crystal; symmetry; case; method; remark; result
Sc₂IrAl; Fm3̄m; -; HSE12s; -; density of states within about 0.4 eV of the Fermi level 0.279 states/eV per atom
NbSn₃S₇Se; P3m1; -; HSE06+D3(BJ); -; density of states within about 0.4 eV of the Fermi level 0.147 states/eV per atom
VFeIrRh; I4̄m2; Al_Fe center, 1 of 8 replaced; r2SCAN meta-GGA; doubtful; "density of states within about 0.4 eV of the Fermi level 0.700 states/eV per atom; spin polarisation near the Fermi level -0.11 %; net spin moment of the cell 2.953 μB; largest spin moment on one atom 3.185 μB"
MnFe2Si; Fm-3m; -; DFT (PBEsol); -; "density of states within about 0.4 eV of the Fermi level 0.818 states/eV per atom; spin polarisation near the Fermi level 84.47 %; largest spin moment on one atom 2.414 μB"
Co₂Al₅; P6₃/mmc; vanadium dopant on an Al site (next to 6 Al and 6 Co), 1 of 20 replaced; r2SCAN+rVV10; -; density of states within about 0.4 eV of the Fermi level 0.313 states/eV per atom
TiMo₃Se₂Te₆; P3m1; V_Se (q = 0) center (next to 3 Ti), 36-atom simulation cell; rev-vdW-DF2; -; density of states within about 0.4 eV of the Fermi level 0.199 states/eV per atom
In₅S₈; I4̄m2; Cd_In center (4-fold site), 1 of 10 replaced; DFT (PBEsol); -; density of states within about 0.4 eV of the Fermi level 0.790 states/eV per atom
Zr₅Si₃; Fmmm; -; r2SCAN+SOC; -; density of states within about 0.4 eV of the Fermi level 0.890 states/eV per atom
La₂RhBi₄; P4̄m2; -; HSE06 hybrid DFT; -; density of states within about 0.4 eV of the Fermi level 0.559 states/eV per atom
Pt₃Ag; I4/mmm; Pb_Ag center, dopant: Pb, 20%; r2SCAN+SOC; -; density of states within about 0.4 eV of the Fermi level 0.952 states/eV per atom
Ti₄RhPd; P4/mmm; V_Ti (q = 0) center (next to 1 Pd, 4 Rh and 9 Ti), 54-atom simulation cell; mBEEF; -; density of states within about 0.4 eV of the Fermi level 0.770 states/eV per atom
HfTa₃V₈; P3m1; Bi_Ta center (next to 4 Ta and 12 V), dopant: Bi, 11.1%; DFT (PBEsol); -; density of states within about 0.4 eV of the Fermi level 1.150 states/eV per atom
ScGaAl; P6̄m2; -; r2SCAN meta-GGA; -; density of states within about 0.4 eV of the Fermi level 0.343 states/eV per atom
Ca₂Pd₃Ga; R3̄m; Ta_Ca center, dopant: Ta, 25%; WC; -; density of states within about 0.4 eV of the Fermi level 0.666 states/eV per atom
Ti3Ni4; R-3; Pb substituting for Ti, 1 in 12; r2SCAN meta-GGA; doubtful: the cells may differ in a second way, such as a distortion that only some of them made, so their differences needn't come from the stated change; density of states within about 0.4 eV of the Fermi level 0.677 states/eV per atom
B2 WMo; Pm-3m; Nb substituting for W, 25% Nb; r2SCAN meta-GGA; -; density of states within about 0.4 eV of the Fermi level 0.470 states/eV per atom
Sr₂IrCoSi₂; P4̄m2; Ir_Si (q = 0) center, 24-atom simulation cell; DFT-LDA; -; density of states within about 0.4 eV of the Fermi level 0.676 states/eV per atom
K₂NbSnO₆; Fm3̄m; -; mBEEF; -; density of states within about 0.4 eV of the Fermi level 0.506 states/eV per atom
Nb₃Rh; Pm3̄n; Li_Rh center, 1 of 8 replaced; DFT (PBEsol); -; density of states within about 0.4 eV of the Fermi level 0.918 states/eV per atom
TaNi₆Ga; P4/mmm; Ni_Ga (q = 0) center, 32-atom simulation cell; DFT (PBEsol); -; "density of states within about 0.4 eV of the Fermi level 0.790 states/eV per atom; spin polarisation near the Fermi level -4.80 %; net spin moment of the cell 0.479 μB; largest spin moment on one atom 0.264 μB"
Ca₄PdAg; P4/mcc; -; r2SCAN meta-GGA; -; density of states within about 0.4 eV of the Fermi level 0.633 states/eV per atom
Rh₃NiAl₄; P4/mmm; -; r2SCAN meta-GGA; -; density of states within about 0.4 eV of the Fermi level 0.345 states/eV per atom
La₂AgCu₃Al₄; P4̄m2; La_Al (q = 0) center (site 1 of 3), 30-atom simulation cell; HSE06 hybrid DFT; -; density of states within about 0.4 eV of the Fermi level 0.488 states/eV per atom
TiCu₃; Pm3̄m; -; DFT (PBEsol); -; "density of states within about 0.4 eV of the Fermi level 1.351 states/eV per atom; spin polarisation near the Fermi level 13.14 %; largest spin moment on one atom 0.527 μB"
Zr3Cr2N5; C2/m; neutral Zr vacancy (site 1 of 2), 30-atom cell; r2SCAN+rVV10; -; "density of states within about 0.4 eV of the Fermi level 0.239 states/eV per atom; spin polarisation near the Fermi level -12.89 %; net spin moment of the cell 13.35 μB; largest spin moment on one atom 2.422 μB"
Pt₃Cu₂Al₃; P4mm; -; DFT (PBEsol); -; density of states within about 0.4 eV of the Fermi level 0.372 states/eV per atom
NiAs-type AlP; P63/mmc; -; v2-sregTM; -; density of states within about 0.4 eV of the Fermi level 0.163 states/eV per atom
Hf₂TaPt₉; P4/mmm; Ti_Hf center, 1 of 4 replaced; DFT (PBEsol); -; "density of states within about 0.4 eV of the Fermi level 0.683 states/eV per atom; spin polarisation near the Fermi level 7.88 %; largest spin moment on one atom 0.335 μB"
SrCu2O3; Cmmm; Ag substituting for Cu, 1 in 12; r2SCAN meta-GGA; -; density of states within about 0.4 eV of the Fermi level 0.303 states/eV per atom
Ti₅Al₂CN₂; R3̄m; Bi_Ti center (next to 6 N), 1 of 20 replaced; HSE06 hybrid DFT; -; density of states within about 0.4 eV of the Fermi level 0.344 states/eV per atom
Ti2CrCoPt2Al2; P-4m2; neutral Co-on-Pt antisite (site 1 of 2), 32-atom cell; r2SCAN meta-GGA; doubtful; "density of states within about 0.4 eV of the Fermi level 0.408 states/eV per atom; spin polarisation near the Fermi level 90.22 %; net spin moment of the cell 3 μB; largest spin moment on one atom 1.607 μB"
Ba₃Mg₃CuAu₂; P6̄2m; -; mBEEF; -; density of states within about 0.4 eV of the Fermi level 0.679 states/eV per atom